DFT results

| Compound | Case | Theory | new Si-O bond length in the product, shorter of two [Å] | Longer new Si-O bond, product-state length [Å] |
|---|---|---|---|---|
| Si(110) surface with each topmost Si atom bonded to one H atom | etch step (*Si)(*SiH)Si(OH)2 + H2O2(g) → (*Si)Si(OH)3 + *SiH(OH) (H2O2 breaking the Si-Si chain bond; once the site has reacted with 1 H2O), 1.25 nm² surface cell | r2SCAN+rVV10 | 1.62 | 1.68 |